First-principles data

A surface Ge atom (bonded to Cl and 3 Ge; 2.2 Å below the surface's top heavy atom; one of 9 alike) of Ge(111) with a full monolayer of Cl, one bound to each top Ge atom was studied in r²SCAN+rVV10, where its bond length Ge-Cl equals 2.16 Å and its bond length Ge-Ge equals 2.44 Å.
Within optB88-vdW//rev-vdW-DF2, the reaction MoO2Br2* + B* → MoO2Br* + BBr* on Mo(110) (remark: this method puts whole depositions too far uphill) is found to have a reaction energy (each species adsorbed separately) of 0.65 eV.
a restructured bare (001) surface of monoclinic HfO2 following uptake of 8.5 HCl per nm² (1.05 nm^2 surface supercell) was studied in r²SCAN+rVV10 (remark: a rebuilt layer, which a real surface needn't reach), where its number of broken back bonds in the cell equals 2.
the aqueous cleavage of the Zn-O bond of Zn(OH)(H2O)2-OZn(OH)(H2O)2 (a cluster model of an oxide of In, Ga, Zn or Sn, such as IGZO or ITO) by HF2⁻ with NH4⁺ (explicit solvation by 3 extra waters, 1 molar etchant in preassociated form, bond from metal to entering group formed first) was studied in ωB97M-V/SMD//B3LYP-D4 (remark: this method missed its lab check; the metal has fewer neighbors than in many solids, so may react far more easily than its film; the metal may hold too few waters; ωB97M-V's barriers on metals are below measured ones; forms with a further bridge, which can be much lower, were left out), where its Gibbs energy barrier at 25 °C (largest rise from the reactants or any minimum reached first, even off the path) equals 37.8 kJ/mol and its log10 of the Eyring rate per bond in s⁻¹ (25 °C, 1 mol/L of preassociated etchant) equals 6.2.